Simulation summary

## Nb3Mo3Al2 in #155
r2SCAN results
density: 7.94 g/cm³
energy above competing phases: 30 meV/atom
cohesive energy: 5.68 eV/atom
states at Fermi level: 0.94 per eV per atom

## K2NiF4-type Sr2MnO4
r2SCAN results
density: 5.47 g/cm³
energy above competing phases: -5 meV/atom
cohesive energy: 5.37 eV/atom

## BaSrInSbO6 in #216
r2SCAN results
density: 6.66 g/cm³
energy above competing phases: 25 meV/atom
cohesive energy: 4.95 eV/atom

## Pr2HoSi2 in #127
r2SCAN results
density: 6.44 g/cm³
energy above competing phases: -15 meV/atom
states at Fermi level: 0.69 per eV per atom

## BaAc5Se8 in #82
r2SCAN+rVV10 results
density: 7.61 g/cm³
energy above competing phases: 5 meV/atom
cohesive energy: 5.44 eV/atom
states at Fermi level: 0.58 per eV per atom

## Ag24RuP7Te32 in #1
r2SCAN+rVV10 results
density: 6.29 g/cm³
cohesive energy: 2.89 eV/atom

## Zr2NbC2 in #12
r2SCAN results
density: 6.69 g/cm³
energy above competing phases: 81 meV/atom
cohesive energy: 7.36 eV/atom
states at Fermi level: 0.47 per eV per atom

## Mo3C2 in #167
PBEsol results
density: 9.02 g/cm³
energy above competing phases: 65 meV/atom
states at Fermi level: 0.76 per eV per atom

## C4H6O3 in #14
r2SCAN+rVV10 results
density: 1.63 g/cm³
energy above competing phases: 209 meV/atom
cohesive energy: 4.64 eV/atom

## CuGePS in Pca21
r2SCAN results
density: 4.42 g/cm³
energy above competing phases: 7 meV/atom
cohesive energy: 3.81 eV/atom

## NaAg23S8F8 in #1
r2SCAN results
density: 6.82 g/cm³
energy above competing phases: 16 meV/atom
cohesive energy: 3.07 eV/atom

## Ba2ZnAs2 in #72
r2SCAN+rVV10 results
density: 5.39 g/cm³
energy above competing phases: -57 meV/atom
cohesive energy: 3.62 eV/atom

## c-elemental silicon
r2SCAN+rVV10 results
density: 2.32 g/cm³
energy above competing phases: 0 meV/atom
cohesive energy: 4.82 eV/atom
measured: density = 2.33 g/cm³ (diamond type), cohesive energy = 455.6 kJ/mol (298 K)

## AgBe7Sn8As16 in #82
r2SCANh results
density: 5.32 g/cm³
energy above competing phases: 30 meV/atom

## Zr4RhAg in #123
r2SCAN results
density: 7.83 g/cm³
energy above competing phases: -3 meV/atom
cohesive energy: 5.53 eV/atom
states at Fermi level: 0.60 per eV per atom

## MnFe3Ga2 in C2/c
r2SCAN results
density: 7.97 g/cm³
energy above competing phases: 76 meV/atom
cohesive energy: 3.90 eV/atom
states at Fermi level: 0.38 per eV per atom

## Zr3PbO in #63
r2SCAN results
density: 8.84 g/cm³
energy above competing phases: 120 meV/atom
cohesive energy: 5.80 eV/atom
states at Fermi level: 0.71 per eV per atom

## Lu16Cu15MoO48 in #2
r2SCAN+U results
density: 8.78 g/cm³
energy above competing phases: 83 meV/atom
states at Fermi level: 0.04 per eV per atom

## TiCu4 in #62, NSP calculation
r2SCAN results
density: 8.13 g/cm³
cohesive energy: 4.14 eV/atom
states at Fermi level: 0.461 per eV per atom

## BiScTe3 in #62
r2SCAN+rVV10 results
density: 6.42 g/cm³
energy above competing phases: 34 meV/atom
cohesive energy: 3.68 eV/atom

## Zr3SiN2 in #194
r2SCAN results
density: 6.39 g/cm³
energy above competing phases: 157 meV/atom
cohesive energy: 6.68 eV/atom
states at Fermi level: 0.30 per eV per atom

## NaAg5 in P6/mmm
r2SCAN results
density: 7.57 g/cm³
energy above competing phases: 40 meV/atom
cohesive energy: 2.57 eV/atom
states at Fermi level: 0.27 per eV per atom

## BaAg2GeS4 in I-42m
r2SCAN results
density: 4.85 g/cm³
energy above competing phases: -33 meV/atom
cohesive energy: 3.87 eV/atom
measured: density = 4.898 g/cm³ (tetragonal, calculated from X-ray cell)

## Rb2NaCeF6 in #225
r2SCAN+U results
density: 4.02 g/cm³
energy above competing phases: 42 meV/atom